Relaxed structures from a DFT study of the gas-phase abstraction Al(C2H5)3 + O → Al(CH3CH)(C2H5)2 + OH

They can include metastable forms and fragments. Learned potentials proposed many of the starting structures.

The products' complex (1 Al, 6 C, 15 H and 1 O atoms, triplet), relaxed in ωB97X-D3(BJ):
23
pbc="F F F"
Al 0.248 0.822 0.261
C 1.458 0.405 1.751
H 2.088 1.298 1.93
H 0.887 0.265 2.687
C 2.356 -0.813 1.488
H 3.052 -1.021 2.319
H 2.968 -0.674 0.581
H 1.766 -1.732 1.328
C 0.636 0.314 -1.565
H 1.471 -0.36 -1.811
H -1.09 2.545 1.203
C -0.087 0.838 -2.771
H -0.928 1.498 -2.507
H 0.592 1.413 -3.432
H -0.483 0.017 -3.4
C -1.412 -0.977 0.858
H -0.627 -1.742 0.866
H -1.693 -0.562 1.832
C -2.374 -0.91 -0.278
H -3.175 -1.665 -0.143
H -2.856 0.077 -0.337
H -1.882 -1.123 -1.239
O -0.916 2.088 0.379

The reactants' complex (1 Al, 6 C, 15 H and 1 O atoms, triplet), relaxed in ωB97X-D3(BJ):
23
pbc="F F F"
Al -0.521 0.748 0.265
C 0.899 0.958 1.607
H 0.941 2.041 1.833
H 0.61 0.476 2.557
C 2.283 0.474 1.151
H 3.075 0.701 1.886
H 2.585 0.94 0.198
H 2.304 -0.618 0.992
C -0.372 1.303 -1.612
H 0.576 0.913 -2.028
H -0.248 2.403 -1.6
C -1.551 0.924 -2.52
H -2.501 1.328 -2.135
H -1.428 1.298 -3.551
H -1.677 -0.169 -2.592
C -0.339 -1.619 -0.084
H -1.21 -1.622 -0.749
H 0.64 -1.56 -0.576
C -0.453 -2.267 1.254
H -0.47 -3.369 1.133
H 0.4 -2.023 1.904
H -1.387 -1.979 1.76
O -2.159 0.719 0.907
